DFT results

Rh5Pd [P4/mmm], (110) facet, film thickness 7.6 Å
functional: r2SCAN
work function: 5.10 eV